Computed values

crystal & symmetry & method & electron band mass [m₀] \\
\hline
ordered Sn0.5Ge0.5O & P4/nmm & LDA (VWN) & 0.29 \\